First-principles data

SrBi₂O₆ (P3̄1m, no. 162), ε = +3% along [112̄0], all other strain components zero / PBEsol / onset of strong absorption (10 per μm) 2.269 eV / reflectance at 589 nm 20.06 % / refractive index at 589 nm 2.555 / extinction coefficient at 589 nm 0.385 / refractive index at 193 nm 2.489 / extinction coefficient at 193 nm 0.813
Cu4Hf2Se5S (Pm) / LDA / onset of strong absorption (10 per μm) 1.566 eV / reflectance at 589 nm 41.91 % / refractive index at 589 nm 4.054 / extinction coefficient at 589 nm 1.540 / refractive index at 193 nm 1.973 / extinction coefficient at 193 nm 1.825
K2NaYCl6 (R-3), +3% biaxial strain in the (0001) plane / PBEsol / onset of strong absorption (10 per μm) 5.341 eV / reflectance at 589 nm 7.639 % / refractive index at 589 nm 1.764 / extinction coefficient at 589 nm 0.000 / refractive index at 193 nm 1.562 / extinction coefficient at 193 nm 0.388
orthorhombic silicon disulfide / WC / onset of strong absorption (10 per μm) 4.166 eV / reflectance at 589 nm 14.82 % / refractive index at 589 nm 2.252 / extinction coefficient at 589 nm 0.000 / refractive index at 193 nm 2.979 / extinction coefficient at 193 nm 1.138
In₂Al₅P₆As (R3m, no. 160) / PBEsol / onset of strong absorption (10 per μm) 2.701 eV / reflectance at 589 nm 32.55 % / refractive index at 589 nm 3.654 / extinction coefficient at 589 nm 0.099 / refractive index at 193 nm 1.202 / extinction coefficient at 193 nm 2.672
PNbO₄ (C2/c, no. 15) / r2SCAN / onset of strong absorption (10 per μm) 3.145 eV / reflectance at 589 nm 15.75 % / refractive index at 589 nm 2.316 / extinction coefficient at 589 nm 0.000 / refractive index at 193 nm 2.009 / extinction coefficient at 193 nm 1.169
SrCa₂TeN₄ (Pmn2₁, no. 31) / PBEsol / onset of strong absorption (10 per μm) 3.027 eV / reflectance at 589 nm 20.11 % / extinction coefficient at 589 nm 0.021 / refractive index at 193 nm 2.063 / extinction coefficient at 193 nm 1.526
MgK₂SiTeSe₃ (Cm, no. 8) / HSE06 / onset of strong absorption (10 per μm) 3.918 eV / reflectance at 589 nm 17.59 % / refractive index at 589 nm 2.445 / extinction coefficient at 589 nm 0.000 / refractive index at 193 nm 2.431 / extinction coefficient at 193 nm 1.833
Cu2ZnSiSe4 (Pmn21), at 0.5 GPa / PBEsol / onset of strong absorption (10 per μm) 2.221 eV / reflectance at 589 nm 32.01 % / refractive index at 589 nm 3.565 / extinction coefficient at 589 nm 0.367 / refractive index at 193 nm 1.974 / extinction coefficient at 193 nm 2.162
NiWO4 (P2/c) / PBEsol / onset of strong absorption (10 per μm) 2.281 eV / reflectance at 589 nm 29.15 % / refractive index at 589 nm 3.306 / extinction coefficient at 589 nm 0.350 / refractive index at 193 nm 1.772 / extinction coefficient at 193 nm 1.155
ordered Zn₀.₇₅Mg₀.₂₅S (Cmmm, no. 65) / HSE06 / onset of strong absorption (10 per μm) 3.773 eV / reflectance at 589 nm 21.80 % / refractive index at 589 nm 2.752 / extinction coefficient at 589 nm 0.020 / refractive index at 193 nm 2.720 / extinction coefficient at 193 nm 2.436
AgSbF4 (P4/mmm) / RS-DDH / onset of strong absorption (10 per μm) 6.870 eV / reflectance at 589 nm 6.837 % / refractive index at 589 nm 1.708 / extinction coefficient at 589 nm 0.000 / refractive index at 193 nm 2.184 / extinction coefficient at 193 nm 0.028
NaZrPO₅ (C2/c, no. 15), ε_biax = +1.2% in the (001) plane / DD-r2SCANH / onset of strong absorption (10 per μm) 7.911 eV / reflectance at 589 nm 6.044 % / refractive index at 589 nm 1.652 / extinction coefficient at 589 nm 0.000 / refractive index at 193 nm 1.853 / extinction coefficient at 193 nm 0.000
chalcopyrite magnesium silicon phosphide (I4̄2d, no. 122), ε = +1% along [100], all other strain components zero / HSE06 / onset of strong absorption (10 per μm) 3.526 eV / reflectance at 589 nm 23.94 % / refractive index at 589 nm 2.916 / extinction coefficient at 589 nm 0.000 / refractive index at 193 nm 2.239 / extinction coefficient at 193 nm 2.643
NaBe₂Zn₂P₃ (R3m, no. 160), R3m ordered phase, 67% dissimilar pairs / HSE06 / onset of strong absorption (10 per μm) 2.766 eV / reflectance at 589 nm 27.27 % / refractive index at 589 nm 3.186 / extinction coefficient at 589 nm 0.001 / refractive index at 193 nm 1.950 / extinction coefficient at 193 nm 3.043
Hg3BeS2Se2 (Cmm2) / HSE06 / onset of strong absorption (10 per μm) 2.496 eV / reflectance at 589 nm 24.80 % / refractive index at 589 nm 2.958 / extinction coefficient at 589 nm 0.263 / refractive index at 193 nm 2.164 / extinction coefficient at 193 nm 1.415
Ba₅Sb₂OSe (P4/mmm, no. 123) / HSE06 / onset of strong absorption (10 per μm) 2.057 eV / reflectance at 589 nm 27.42 % / refractive index at 589 nm 3.104 / extinction coefficient at 589 nm 0.514 / refractive index at 193 nm 1.363 / extinction coefficient at 193 nm 1.450
ordered AlSb₀.₅P₀.₅ (I4̄2d, no. 122), pressure: 1 GPa / DD-PBE0 / onset of strong absorption (10 per μm) 2.833 eV / reflectance at 589 nm 29.31 % / refractive index at 589 nm 3.356 / extinction coefficient at 589 nm 0.125 / refractive index at 193 nm 1.335 / extinction coefficient at 193 nm 2.631
Bi₂InO₄F (C2/m, no. 12), ε_biax = +1.6% in the (001) plane / HSE06 / onset of strong absorption (10 per μm) 4.358 eV / reflectance at 589 nm 15.72 % / refractive index at 589 nm 2.314 / extinction coefficient at 589 nm 0.000 / refractive index at 193 nm 2.341 / extinction coefficient at 193 nm 1.421
V₂Se₅ (Pmmn, no. 59) / HSE06+D3 / onset of strong absorption (10 per μm) 1.368 eV / reflectance at 589 nm 27.69 % / refractive index at 589 nm 2.921 / extinction coefficient at 589 nm 0.885 / refractive index at 193 nm 1.278 / extinction coefficient at 193 nm 1.315
ordered Cs₀.₅K₀.₅O₄Br₀.₅Cl₀.₅ (R3m, no. 160) / GW (G0W0 from PBEsol) / onset of strong absorption (10 per μm) 9.261 eV / reflectance at 589 nm 4.242 % / refractive index at 589 nm 1.519 / extinction coefficient at 589 nm 0.000 / refractive index at 193 nm 1.612 / extinction coefficient at 193 nm 0.000
tin disulfide (P6̄m2, no. 187) / HSE06+D3(BJ) / onset of strong absorption (10 per μm) 2.503 eV / reflectance at 589 nm 26.65 % / refractive index at 589 nm 3.119 / refractive index at 193 nm 3.146 / extinction coefficient at 193 nm 1.801 [experiment: SnS2 (P-3m1): refractive index = 2.85 (at 589 nm, middle principal value)]
SrCa4MgS6 (C2/m) / HSE06 / onset of strong absorption (10 per μm) 4.518 eV / reflectance at 589 nm 14.11 % / refractive index at 589 nm 2.203 / extinction coefficient at 589 nm 0.000 / refractive index at 193 nm 2.627 / extinction coefficient at 193 nm 1.068
magnesium metaphosphate (C2/m, no. 12) / HSE06 / onset of strong absorption (10 per μm) 8.694 eV / reflectance at 589 nm 5.400 % / refractive index at 589 nm 1.605 / extinction coefficient at 589 nm 0.000 / refractive index at 193 nm 1.741 / extinction coefficient at 193 nm 0.000 [experiment: MgP2O6 (amorphous): refractive index = 1.4974 (at 546.06 nm, melt-quenched glass)]